Simulation summary

compound; space group; system; theory; remark; result
trigonal GeSi2; P-3m1, trigonal; (0001) in-plane biaxial strain of +1%, no out-of-plane cell relaxation; WC; -; "strain energy E_s 2.767 meV/atom; average in-plane stress (tensile positive) 2.099 GPa"
tetragonal HfZr2TiO8; I-42m, tetragonal; -; GW (G₀W₀@r2SCAN); -; calculated smallest direct gap 5.652 eV
LiTiPtTl; F-43m; -; DFT-r2SCAN; doubtful: two programs disagree under PBEsol; m_e* 3.03 m_e
rhombohedral BaSb2O4; R-3m, rhombohedral; -; HSE06+D3; -; average volume per atom 19.6 Å³ per atom
SrLa2Al2; Cmmm; -; rVV10; -; density of states within about 0.2 eV of the Fermi energy 1.246 states/eV per atom
cubic Fe2CoGa; F-43m, cubic; -; WC; doubtful: it includes the strain energy of another functional's geometry; enthalpy of formation -0.14 eV per atom
cubic Ba3AsCl3; Pm-3m, cubic; -; DFT-r2SCAN; -; "calculated density 3.664 g/cc; average nearest-neighbor distance 3.227 Å; cell parameter a 6.454 Å; ⟨d⟩ from the Ba site to its 6 NNs 3.227 Å"
tetragonal RbLiWO4; I-4, tetragonal; -; DFT-PBEsol; -; "lowest ω_opt(Γ) (< 0 if imaginary) 67.84 cm^-1; mean high-frequency relative permittivity 2.577; n_avg (long-wavelength limit, mean over directions) 1.605; linear birefringence (e-ray index minus o-ray index) 0.006"
tetragonal B2AsN; P-4m2, tetragonal; +1% equibiaxial strain in (001); GFN1-xTB (tight binding); -; lowest ω_opt(Γ) (< 0 if imaginary) 300.9 cm^-1
V2PtS2Se4; P3m1; -; PBEsol+DMFT; -; calculated energy band gap 0.00 eV
trigonal SrIr2O6; P-31m, trigonal; [11-20], [1-100] shear strain component = +3.6%; DFT-HSE06; -; largest atomic spin magnetic moment 0.001 μ_B
monoclinic Hf2ZrS2Se4; C2/m, monoclinic; -3% equibiaxial strain in (001); r2SCAN+D3(BJ); without LO-TO splitting; top zone-centre optical mode 320 cm^-1